First-principles data

Within GGA-PBEsol, silver replacing niobium at the pure edge (1/2)⟨111⟩ dislocation in Nb in Im3̄m, No. 229 (Burgers vector b = 1/2⟨111⟩, ξ = ⟨112⟩, glide on (110), linear defect density of 1 per 8.0 Å) is found to have a d_NN(Ag) at the dislocation core of 2.63 Å, a net charge of Ag at the dislocation core from Löwdin population analysis of 0.61 e, a distance r from the core center, most stable site of 2.1 Å and a percentage excess in Voronoi volume at its preferred site in the pristine core of -3.1 %.